Ba2Nb2O7 in Cmc21
functional: SCAN
theoretical Eg: 3.0 eV

TiWCP in P-6m2, under uniaxial strain of +0.5% in the [0001] direction
functional: PBE
V/N: 13 Å³ per atom

ordered Mg0.5Hg0.5Se in R3m, external pressure of 4.5 GPa
functional: PBE0@PBE
theoretical Eg (direct): 1.887 eV

bismuth(III) selenide, 2D form, biaxially strained in plane by +3%
functional: PET-MAD-S 1.6 (machine-learned potential)
remark: without LO-TO splitting
highest Γ-point phonon frequency: 171 1/cm

zinc germanium nitride in P21/c, under uniaxial strain of -1% in the [100] direction
functional: LDA
average electron effective mass: 0.22 m_e

aluminum monoselenide, 2D form
functional: r²SCAN+SOC
theoretical Eg (direct): 2.992 eV

VRuNb2O8 in Immm, +2% biaxial strain in the (001) plane
functional: PBEsol
remark: doubtful
a-axis lattice constant: 6.021 Å
lattice constant b: 6.769 Å
lattice parameter c: 6.622 Å
ρ: 5.732 g/cc
mean nearest-neighbor separation: 1.987 Å
distance from ruthenium to the closest atom in its first coordination shell: 1.997 Å

LiNbSO in Pmm2
functional: MACE-MPA-0 (machine-learned potential)
remark: without LO-TO splitting
highest Γ-point phonon frequency: 414 1/cm

silver chromium disulfide in R-3m
functional: PBE
average electron effective mass: 0.54 m_e

Li2PtC2 in P-3m1, ε = +1% along [11-20], all other strain components zero
functional: RPBE
average DOS within approximately ±0.2 eV of the Fermi level: 0.016 states/eV per atom

NiPt3Si4 in Pm, (100) in-plane biaxial strain of +2%
functional: PBE
average DOS within approximately ±0.2 eV of the Fermi level: 0.312 states/eV per atom
energy relative to the unstrained structure: 10.09 meV per atom
mean in-plane normal stress in the tension-positive convention: 5.299 GPa

KScNb2O6 in P4/mmm
functional: MACE-MPA-0 (machine-learned potential)
E_f: -2.5 eV atom⁻¹

IrWO5 in Amm2, (001) in-plane biaxial strain of +1.6%
functional: PBE
average DOS within approximately ±0.2 eV of the Fermi level: 0.296 states/eV per atom
maximum local spin moment: 0.000 Bohr magnetons
energy relative to the unstrained structure: 10.76 meV per atom
mean in-plane normal stress in the tension-positive convention: 8.160 GPa

Sc4InAlN6 in C2/m, +1% uniaxial strain along [001]
functional: r2SCAN
V/N: 11 Å³ per atom

ordered MoS1.5Se0.5, 2D form, biaxially strained in plane by -1%
functional: HSE06@PBE
theoretical Eg: 2.3 eV

alpha-cesium lead bromide
functional: r2SCAN
ρ: 4.585 g/cc
mean nearest-neighbor separation: 3.218 Å
a-axis lattice constant: 5.944 Å
average of the 2 shortest interatomic distances from the Br site: 2.972 Å
experiment: a = 5.874 Å (cubic perovskite); CsPbBr3 (orthorhombic, Pnma): density 4.87 g/cm³ (300 K)